Simulation summary

trigonal TlAtF$_{6}$ (#156) | DFT (r2SCAN) | volume: 21 Å³/atom
orthorhombic Mn$_{3}$Fe$_{2}$Se$_{6}$ (#25) | DFT (r2SCAN) | volume: 25 Å³/atom